Relaxed structures from a DFT study of the reaction MoOCl4* + H* → MoOCl3* + HCl* on Si-terminated Mo3Si(110) precovered with 14.8 H per nm²

They can include metastable forms and reference structures, such as a clean host or a free molecule. Learned potentials proposed many of the starting structures, and made any amorphous part.

A slab (H20Mo48Si24), relaxed in rev-vdW-DF2 with the first 32 atoms held:
92
Lattice="11.9807 0 0 -3.9936 11.2955 0 0 0 25" pbc="T T F"
Si 5.99 0 6
Si 9.984 1.412 6
Si 1.997 2.824 6
Si 5.99 4.236 6
Si -1.997 5.648 6
Si 1.997 7.06 6
Si 5.99 8.472 6
Si -1.997 9.884 6
Mo 0.499 0.706 6.865
Mo 3.494 0.706 6.865
Mo -0.499 3.53 6.865
Mo 8.486 3.53 6.865
Mo 4.493 6.354 6.865
Mo 7.488 6.354 6.865
Mo 0.499 9.178 6.865
Mo 3.494 9.178 6.865
Mo 7.987 0.706 7.729
Mo 5.99 2.118 7.729
Mo 3.994 3.53 7.729
Mo 1.997 4.942 7.729
Mo 0 6.354 7.729
Mo -1.997 7.766 7.729
Mo 7.987 9.178 7.729
Mo 5.99 10.589 7.729
Mo 1.498 2.118 8.594
Mo 10.483 2.118 8.594
Mo 6.489 4.942 8.594
Mo 9.485 4.942 8.594
Mo 2.496 7.766 8.594
Mo 5.491 7.766 8.594
Mo -1.498 10.589 8.594
Mo 1.498 10.589 8.594
Si 0.01 0.002 9.415
Si 3.977 1.418 9.432
Si 7.978 2.836 9.435
Si -0.007 4.225 9.446
Si 7.994 7.046 9.413
Si 0.012 8.443 9.434
Si 3.984 9.907 9.419
Si 4 5.66 9.453
Mo 9.41 0.663 10.335
Mo 6.482 0.833 10.326
Mo 5.415 3.469 10.346
Mo 2.549 3.599 10.336
Mo 1.465 6.275 10.342
Mo -2.501 9.065 10.3
Mo 6.551 9.27 10.295
Mo -1.417 6.384 10.353
Mo 1.993 0.641 11.127
Mo -0.016 2.065 11.11
Mo 9.97 3.502 11.141
Mo 7.994 4.954 11.111
Mo 5.995 6.4 11.124
Mo 4.025 7.795 11.12
Mo 1.987 9.212 11.131
Mo -0.004 10.572 11.065
Mo 8.43 7.691 12.007
Mo 4.436 10.527 12.056
Mo 7.515 10.618 12.089
Mo 7.565 2.264 12.296
Mo 0.401 4.758 12.258
Mo 4.372 1.961 12.372
Mo 3.594 5.097 12.413
Mo -0.406 7.882 12.37
H 0.621 0.976 12.512
H -0.756 3.243 12.548
H 8.718 3.797 12.548
H 7.341 6.064 12.509
H 3.324 8.929 12.485
Si 1.919 6.964 12.636
Si 6.079 0.062 12.673
Si 2.107 2.966 12.651
Si 5.88 4.101 12.651
Si 6.065 8.563 12.695
Si -2.077 9.816 12.669
Si 9.852 1.306 12.879
Si -1.839 5.78 12.878
H 4.843 0.69 13.611
H 3.001 2 13.65
H -0.859 9.142 13.632
H 6.977 3.368 13.684
H 0.96 3.67 13.657
H 4.973 5.032 13.677
H 3.05 6.349 13.685
H 0.904 7.753 13.697
H 7.841 1.817 13.934
H 4.812 2.516 13.921
H 3.148 4.477 13.938
H 0.212 5.19 13.905
H -1.029 7.237 13.855
H 10.441 1.658 14.219
H 9.536 5.41 14.2
